According to rev-vdW-DF2, adsorbed TiI4 reacting with adsorbed H to give adsorbed TiI3 plus adsorbed HI on the Al-terminated (110) surface of Al3Ti precovered with 17.1 H per nm² (1.4 nm² surface supercell) (remark: the surface itself rearranges; the layer rearranges into a higher form than its reference, and a lower one may exist; close to its periodic image, so may depend on the cell's size; the search may have missed a lower arrangement of the layer) has a transition-state Ti–I bond length for the bond being broken of 5.34 Å, a forming I-H bond distance at the TS of 1.82 Å, a modulus of the imaginary harmonic frequency of the transition structure on a rigid slab of 38 cm⁻¹, a net Bader charge of the adsorbate at the transition state of -0.96 e and a ΔE_ZPE‡ for the forward reaction of -0.08 eV.